Computed values

Task: estimate the r2SCAN result for a neutral Zn-on-Sb antisite in SrZn3Sb3 in R-3 (28-atom cell).
Answer: average outward breathing displacement of the defect's nearest neighbours 0.240 Å and displacement d_max of the most displaced host atom 0.460 Å

Task: estimate the r²SCAN+D3(BJ)-ATM result for a (100)-oriented surface of ZrPd2Al5 in #139 (6.1 Å thin film) (remark: doubtful).
Answer: electronic density of states near the Fermi level (within about 0.2 eV) 0.457 states/eV per atom

Q: What does LMBJ give for a Be-for-B substitution (Be_B) in CdB2GeO6 in #148 (1-in-8 replacement)?
A: The calculated largest Eg near the Fermi energy is 4.875 eV and the calculated energy separation between the highest filled and lowest empty states is 0.409 eV.

Q: What does EAM (force field) give for a (110)-oriented surface of TiWMoAl in #216 (4.4 Å thin film)?
A: The E_surf is 1.59 J m⁻².

Task: estimate the BEEF-vdW result for a (101)-oriented surface of WPt5Cu4 in #123 (10.9 Å thin film).
Answer: work function Φ 5.20 eV

Q: What does PET-OMat-S (machine-learned potential) give for Ga3AlNAs3 in Pmm2?
A: The V/N is 19.8 Å³ per atom.

Q: What does HSE06 give for In5Al2Sb7 in #1?
A: The calculated largest Eg near the Fermi energy is 0.855 eV and the calculated energy separation between the highest filled and lowest empty states is 0.855 eV.

Q: What does r2SCAN give for Zn substituting for Cu in NaCu3V4O12 in Im-3 (1 in 6)?
A: The electronic density of states near the Fermi level (within about 0.4 eV) is 0.336 states/eV per atom.

Q: What does r²SCAN+rVV10 give for a neutral In antisite on the Ga site (In_Ga) (site 2 of 2) in In3Ga2Al2As7 in #1 (supercell of 28 atoms)?
A: The calculated largest Eg near the Fermi energy is 0.955 eV and the calculated energy separation between the highest filled and lowest empty states is 0.955 eV.

Q: What does PET-OMAD-S (machine-learned potential) give for a C-for-N substitution (C_N) in cubic antiperovskite copper palladium nitride (1-in-8 replacement)?
A: The ΔE_sub is 0.77 eV.

Task: estimate the r²SCAN+D3(BJ) result for Br substituting for O (3-fold site) in orthorhombic CuGeO3 in Pmma (1 in 18) (remark: not the ground state).
Answer: unit-cell edge length a 8.708 Å, unit-cell parameter b 2.945 Å, unit-cell parameter c 4.928 Å, average bond length at the dopant site (3 nearest neighbors) 2.547 Å and volumetric strain based on volume per atom 7.530 %

Task: estimate the r2SCAN result for a (100)-oriented surface of In2Al3P2As3 in #44 (6.1 Å thin film).
Answer: E_vac − E_VBM 5.30 eV

Q: What does HSE06 give for the (010) surface of ZnVO3 in Cmcm (10.2 Å film)?
A: The magnetization M is 0.20 μB/atom.

Q: What does HSE06 give for Ga5Al2P7 in #160?
A: The calculated largest Eg near the Fermi energy is 2.241 eV and the calculated energy separation between the highest filled and lowest empty states is 2.241 eV.

Task: estimate the r2SCAN result for Mn substituting for V (8-fold site) in V5CAs3 in P63/mcm (1 in 20).
Answer: electronic density of states near the Fermi level (within about 0.4 eV) 0.711 states/eV per atom, spin polarization ratio near the Fermi energy 15.59 %, total magnetic moment per cell 9.238 μB and largest local spin magnetic moment μ_spin 3.309 μB

Task: estimate the SCAN result for a Ti-for-In substitution (Ti_In) in zincblende indium monoantimonide (1-in-16 replacement) (remark: doubtful: it includes the strain energy of another functional's geometry).
Answer: ΔE_sub 0.80 eV

Task: estimate the LDA result for Bi2OSF2 in #26 (remark: doubtful: it includes the strain energy of another functional's geometry).
Answer: E_form -1.56 eV per atom

Task: estimate the r²SCAN+SOC result for a (110)-oriented surface of Y4HfN5 in #87 (10.7 Å thin film).
Answer: electronic density of states near the Fermi level (within about 0.2 eV) 0.259 states/eV per atom

Task: estimate the LDA result for the (100) surface of AgCuZn2 in I-4m2 (9.3 Å film).
Answer: calculated band gap Eg 0.00 eV

Task: estimate the r²SCAN+D3(BJ)-ATM result for Sr4Cu4BiSb3 in #44 (remark: doubtful: the gap is so narrow that the bands may be crossed or inverted).
Answer: calculated band gap Eg 0.05 eV

Task: estimate the r2SCAN result for a (001)-oriented surface of TaPt2 in #63 (4.7 Å thin film).
Answer: E_surf 1.90 J m⁻²

Q: What does WC give for the (11-20) surface of Pt4Cu3Al3 in P3m1 (4.2 Å film)?
A: The work function Φ is 4.73 eV.

Task: estimate the PBEsol result for a neutral Co vacancy in Hf2V3Co in R-3m (24-atom cell) (remark: doubtful: the average over energy may be far from the value at the Fermi level itself, and can even change the other way).
Answer: electronic density of states near the Fermi level (within about 0.4 eV) 1.229 states/eV per atom

Q: What does r²SCAN+D3(BJ) give for a neutral Se antisite on the W site (Se_W) (next to 2 S and 4 Se) in W2Mo3S4Se6 in #8 (supercell of 30 atoms)?
A: The average outward breathing displacement of the defect's nearest neighbours is 0.115 Å and the displacement d_max of the most displaced host atom is 0.222 Å.

Task: estimate the PBEsol+SOC result for a (10-10)-oriented surface of AuCoS2 in #166 (3.8 Å thin film).
Answer: largest local spin magnetic moment μ_spin 0.472 μB and maximum on-site orbital magnetic moment (absolute value) 0.038 μB

Task: estimate the r2SCAN result for Nb3WC4 in #166.
Answer: electronic density of states near the Fermi level (within about 0.4 eV) 0.363 states/eV per atom

Task: estimate the HSE06 result for a (11-20)-oriented surface of BeHgS2 in #160 (9.3 Å thin film).
Answer: electron affinity 3.82 eV

Task: estimate the WC result for a (110)-oriented surface of orthorhombic platinum monosilicide in #62 (7.6 Å thin film).
Answer: electronic density of states near the Fermi level (within about 0.2 eV) 0.344 states/eV per atom

Task: estimate the HSE06 result for a neutral Nb vacancy in KAl2NbO6 in C2/c (40-atom cell, from the pure elements) (remark: doubtful: it includes the strain energy of another functional's geometry).
Answer: E_form 16.75 eV

Q: What does AM05 give for neutral interstitial Cs (Cs_i) in CsKSeF6 in #149 (supercell of 27 atoms)?
A: The calculated largest Eg near the Fermi energy is 3.432 eV and the calculated energy separation between the highest filled and lowest empty states is 0.000 eV.

Q: What does r2SCAN give for a neutral vacancy on the Au sublattice (V_Au) (4-fold site) in Sr2Au3Zn4Sn in #115 (supercell of 30 atoms)?
A: The average outward breathing displacement of the defect's nearest neighbours is 0.035 Å and the displacement d_max of the most displaced host atom is 0.159 Å.

Task: estimate the HSE06 result for the (11-20) surface of Zr3C in R-3m (9.7 Å film).
Answer: work function Φ 3.02 eV